DFT results

methyl-functionalized amorphous SiO2 (model of SiOCH) with 2.8 Si-CH3/nm² and 1.4 OH/nm², (dimethylamino)trimethylsilane adsorbed, cell footprint 1.45 nm²
functional: r2SCAN+rVV10
remark: not checked against measurements; one patch of a glass that a learned potential made; the slab may have a lower form
molecular adsorption energy (negative if bound): -0.84 eV